Calculations on NpHBr2 [P6_3/mmc, No. 194] with r2SCAN+rVV10 shifted to the HSE06 gap yield an onset of direct absorption at 1 per μm of 3.31 eV, a calculated onset above band gap of 0.04 eV, an onset of direct absorption at 10 per μm of 4.20 eV, a direct absorption at 589 nm of 0.00 per μm and an efficiency of an ideal solar cell 0.5 μm thick by direct absorption of 2.0 %.
With r2SCAN shifted to the HSE06 gap, we obtain for Na2TiF6 [P321] an onset of direct absorption at 1 per μm of 7.26 eV, a calculated onset above band gap of 0.05 eV, an onset of direct absorption at 10 per μm of 7.34 eV, a direct absorption at 589 nm of 0.00 per μm and an efficiency of an ideal solar cell 0.5 μm thick by direct absorption of 0.0 %.
Calculations on the strontium indium chromium oxide Sr3InCrO6 [R-3c, No. 167] with r2SCAN+U shifted to the HSE06 gap yield an onset of direct absorption at 1 per μm of 4.63 eV, a calculated onset above band gap of 0.83 eV, an onset of direct absorption at 10 per μm of 5.11 eV, a direct absorption at 589 nm of 0.00 per μm and an efficiency of an ideal solar cell 0.5 μm thick by direct absorption of 0.0 %.
With r2SCAN+rVV10 shifted to the HSE06 gap, we obtain for the cesium zinc iodide Cs2ZnI4 [Pnma, No. 62] an onset of direct absorption at 1 per μm of 4.40 eV, a calculated onset above band gap of 0.04 eV, an onset of direct absorption at 10 per μm of 4.75 eV, a direct absorption at 589 nm of 0.00 per μm and an efficiency of an ideal solar cell 0.5 μm thick by direct absorption of 0.0 %.
Calculations on the strontium zinc vanadium oxide SrZnV2O7 [P2_1/c, No. 14] with r2SCAN shifted to the HSE06 gap yield an onset of direct absorption at 1 per μm of 4.49 eV, a calculated onset above band gap of 0.07 eV, an onset of direct absorption at 10 per μm of 4.69 eV, a direct absorption at 589 nm of 0.00 per μm and an efficiency of an ideal solar cell 0.5 μm thick by direct absorption of 0.0 %.
With r2SCAN shifted to the HSE06 gap, we obtain for LiAl(SO4)2 [C2/m] an onset of direct absorption at 1 per μm of 9.26 eV, a calculated onset above band gap of 1.34 eV, an onset of direct absorption at 10 per μm of 9.72 eV, a direct absorption at 589 nm of 0.00 per μm and an efficiency of an ideal solar cell 0.5 μm thick by direct absorption of 0.0 %.
Calculations on the lanthanum indium gallium bromide LaIn2GaBr6 [R3, No. 146] with r2SCAN+rVV10 shifted to the HSE06 gap yield an onset of direct absorption at 1 per μm of 3.82 eV, a calculated onset above band gap of 0.25 eV, an onset of direct absorption at 10 per μm of 4.01 eV, a direct absorption at 589 nm of 0.00 per μm and an efficiency of an ideal solar cell 0.5 μm thick by direct absorption of 0.4 %.
With r2SCAN shifted to the HSE06 gap, we obtain for Sb2(SO4)3 [P2_1/c, No. 14] an onset of direct absorption at 1 per μm of 5.66 eV, a calculated onset above band gap of 0.08 eV, an onset of direct absorption at 10 per μm of 5.87 eV, a direct absorption at 589 nm of 0.00 per μm and an efficiency of an ideal solar cell 0.5 μm thick by direct absorption of 0.0 %.
With r2SCAN+rVV10 shifted to the HSE06 gap, we obtain for EuHgBr2 [R-3m] an onset of direct absorption at 1 per μm of 3.15 eV, a calculated onset above band gap of 0.00 eV, an onset of direct absorption at 10 per μm of 3.21 eV, a direct absorption at 589 nm of 0.00 per μm and an efficiency of an ideal solar cell 0.5 μm thick by direct absorption of 3.1 %.
Calculations on the cesium titanium oxide Cs2Ti6O13 [C2/m, No. 12] with r2SCAN shifted to the HSE06 gap yield an onset of direct absorption at 1 per μm of 4.47 eV, a calculated onset above band gap of 0.31 eV, an onset of direct absorption at 10 per μm of 4.59 eV, a direct absorption at 589 nm of 0.00 per μm and an efficiency of an ideal solar cell 0.5 μm thick by direct absorption of 0.0 %.
Calculations on BaFeH2P3O11 [P1, No. 1] with r2SCAN+U shifted to the HSE06 gap yield an onset of direct absorption at 1 per μm of 3.96 eV, a calculated onset above band gap of 0.01 eV, an onset of direct absorption at 10 per μm of 4.35 eV, a direct absorption at 589 nm of 0.00 per μm and an efficiency of an ideal solar cell 0.5 μm thick by direct absorption of 0.0 %.
With r2SCAN+U shifted to the HSE06 gap, we obtain for CaVSi2O7 [C2] an onset of direct absorption at 1 per μm of 3.30 eV, a calculated onset above band gap of 0.24 eV, an onset of direct absorption at 10 per μm of 3.32 eV, a direct absorption at 589 nm of 0.00 per μm and an efficiency of an ideal solar cell 0.5 μm thick by direct absorption of 1.4 %.
Calculations on C6H6ClN3 [P21/c] with r2SCAN+rVV10 shifted to the HSE06 gap yield an onset of direct absorption at 1 per μm of 4.06 eV, a calculated onset above band gap of 0.22 eV, an onset of direct absorption at 10 per μm of 4.48 eV, a direct absorption at 589 nm of 0.00 per μm and an efficiency of an ideal solar cell 0.5 μm thick by direct absorption of 0.0 %.
Calculations on the potassium niobium oxide KNb5O13 [Pbcm, No. 57] with r2SCAN shifted to the HSE06 gap yield an onset of direct absorption at 1 per μm of 4.22 eV, a calculated onset above band gap of 0.24 eV, an onset of direct absorption at 10 per μm of 4.55 eV, a direct absorption at 589 nm of 0.00 per μm and an efficiency of an ideal solar cell 0.5 μm thick by direct absorption of 0.0 %.
Calculations on Ra2LaPaO6 [C2/m] with r2SCAN shifted to the HSE06 gap yield an onset of direct absorption at 1 per μm of 5.90 eV, a calculated onset above band gap of 0.70 eV, an onset of direct absorption at 10 per μm of 6.32 eV, a direct absorption at 589 nm of 0.00 per μm and an efficiency of an ideal solar cell 0.5 μm thick by direct absorption of 0.0 %.
With r2SCAN+rVV10 shifted to the HSE06 gap, we obtain for NbOBr2Cl [C2, No. 5] an onset of direct absorption at 1 per μm of 3.36 eV, a calculated onset above band gap of 0.27 eV, an onset of direct absorption at 10 per μm of 3.46 eV, a direct absorption at 589 nm of 0.00 per μm and an efficiency of an ideal solar cell 0.5 μm thick by direct absorption of 2.1 %.
Calculations on the yttrium silver fluoride YAg3F6 [R-3c, No. 167] with r2SCAN shifted to the HSE06 gap yield an onset of direct absorption at 1 per μm of 4.11 eV, a calculated onset above band gap of 0.63 eV, an onset of direct absorption at 10 per μm of 5.83 eV, a direct absorption at 589 nm of 0.00 per μm and an efficiency of an ideal solar cell 0.5 μm thick by direct absorption of 0.1 %.
Calculations on the bismuth tungsten oxide Bi14WO24 [P1, No. 1] with r2SCAN shifted to the HSE06 gap yield an onset of direct absorption at 1 per μm of 3.98 eV, a calculated onset above band gap of 0.18 eV, an onset of direct absorption at 10 per μm of 4.21 eV, a direct absorption at 589 nm of 0.00 per μm and an efficiency of an ideal solar cell 0.5 μm thick by direct absorption of 0.1 %.
With r2SCAN shifted to the HSE06 gap, we obtain for Ca2Mg(BO3)2 [C2/m, No. 12] an onset of direct absorption at 1 per μm of 7.03 eV, a calculated onset above band gap of 0.77 eV, an onset of direct absorption at 10 per μm of 7.87 eV, a direct absorption at 589 nm of 0.00 per μm and an efficiency of an ideal solar cell 0.5 μm thick by direct absorption of 0.0 %.
Calculations on NaSrP3O9 [P-1, No. 2] with r2SCAN shifted to the HSE06 gap yield an onset of direct absorption at 1 per μm of 8.17 eV, a calculated onset above band gap of 0.69 eV, an onset of direct absorption at 10 per μm of 9.33 eV, a direct absorption at 589 nm of 0.00 per μm and an efficiency of an ideal solar cell 0.5 μm thick by direct absorption of 0.0 %.
Calculations on BaHgF4 [C2/c] with r2SCAN shifted to the HSE06 gap yield an onset of direct absorption at 1 per μm of 5.32 eV, a calculated onset above band gap of 0.84 eV, an onset of direct absorption at 10 per μm of 6.14 eV, a direct absorption at 589 nm of 0.00 per μm and an efficiency of an ideal solar cell 0.5 μm thick by direct absorption of 0.0 %.
With r2SCAN+rVV10 shifted to the HSE06 gap, we obtain for C6H6S6 [P2_1/c, No. 14] an onset of direct absorption at 1 per μm of 3.34 eV, a calculated onset above band gap of 0.00 eV, an onset of direct absorption at 10 per μm of 3.83 eV, a direct absorption at 589 nm of 0.00 per μm and an efficiency of an ideal solar cell 0.5 μm thick by direct absorption of 2.0 %.
Calculations on Ga2GeBr6Cl2 [P-3, No. 147] with r2SCAN+rVV10 shifted to the HSE06 gap yield an onset of direct absorption at 1 per μm of 3.71 eV, a calculated onset above band gap of 0.09 eV, an onset of direct absorption at 10 per μm of 3.98 eV, a direct absorption at 589 nm of 0.00 per μm and an efficiency of an ideal solar cell 0.5 μm thick by direct absorption of 0.5 %.
With r2SCAN shifted to the HSE06 gap, we obtain for LiMoO2(AsO4) [Pna2_1, No. 33] an onset of direct absorption at 1 per μm of 4.29 eV, a calculated onset above band gap of 0.19 eV, an onset of direct absorption at 10 per μm of 4.75 eV, a direct absorption at 589 nm of 0.00 per μm and an efficiency of an ideal solar cell 0.5 μm thick by direct absorption of 0.0 %.
With r2SCAN+rVV10 shifted to the HSE06 gap, we obtain for Rb2Ag2ZrSe3S [P1, No. 1] an onset of direct absorption at 1 per μm of 3.06 eV, a calculated onset above band gap of 0.40 eV, an onset of direct absorption at 10 per μm of 3.45 eV, a direct absorption at 589 nm of 0.00 per μm and an efficiency of an ideal solar cell 0.5 μm thick by direct absorption of 3.3 %.
With r2SCAN+rVV10 shifted to the HSE06 gap, we obtain for Pr(HSeO3)(SeO3) [Pca2_1, No. 29] (remark: 4f levels left out) an onset of direct absorption at 1 per μm of 5.42 eV, a calculated onset above band gap of 0.25 eV, an onset of direct absorption at 10 per μm of 5.82 eV, a direct absorption at 589 nm of 0.00 per μm and an efficiency of an ideal solar cell 0.5 μm thick by direct absorption of 0.0 %.
Calculations on C8H3Cl2FN2 [P2_1/c, No. 14] with r2SCAN+rVV10 shifted to the HSE06 gap yield an onset of direct absorption at 1 per μm of 3.68 eV, a calculated onset above band gap of 0.00 eV, an onset of direct absorption at 10 per μm of 3.70 eV, a direct absorption at 589 nm of 0.00 per μm and an efficiency of an ideal solar cell 0.5 μm thick by direct absorption of 0.6 %.
Calculations on Na2Cr2SiS6 [C2/m] with r2SCAN shifted to the HSE06 gap yield an onset of direct absorption at 1 per μm of 2.98 eV, a calculated onset above band gap of 0.20 eV, an onset of direct absorption at 10 per μm of 3.02 eV, a direct absorption at 589 nm of 0.00 per μm and an efficiency of an ideal solar cell 0.5 μm thick by direct absorption of 4.5 %.
With r2SCAN shifted to the HSE06 gap, we obtain for the sodium silver indium fluoride NaAg2InF8 [I422, No. 97] an onset of direct absorption at 1 per μm of 3.15 eV, a calculated onset above band gap of 0.00 eV, an onset of direct absorption at 10 per μm of 3.15 eV, a direct absorption at 589 nm of 0.00 per μm and an efficiency of an ideal solar cell 0.5 μm thick by direct absorption of 1.8 %.
With r2SCAN shifted to the HSE06 gap, we obtain for the cesium mercury hydride Cs3HgH5 [I4/mcm, No. 140] an onset of direct absorption at 1 per μm of 3.89 eV, a calculated onset above band gap of 0.19 eV, an onset of direct absorption at 10 per μm of 4.73 eV, a direct absorption at 589 nm of 0.00 per μm and an efficiency of an ideal solar cell 0.5 μm thick by direct absorption of 0.2 %.
Calculations on orthorhombic Bi4Ti3O12 [Aea2, No. 41] with r2SCAN shifted to the HSE06 gap yield an onset of direct absorption at 1 per μm of 4.13 eV, a calculated onset above band gap of 0.26 eV, an onset of direct absorption at 10 per μm of 4.53 eV, a direct absorption at 589 nm of 0.00 per μm and an efficiency of an ideal solar cell 0.5 μm thick by direct absorption of 0.0 %.
Calculations on ilmenite-type KSbO3 with r2SCAN shifted to the HSE06 gap yield an onset of direct absorption at 1 per μm of 5.19 eV, a calculated onset above band gap of 0.56 eV, an onset of direct absorption at 10 per μm of 5.45 eV, a direct absorption at 589 nm of 0.00 per μm and an efficiency of an ideal solar cell 0.5 μm thick by direct absorption of 0.0 %.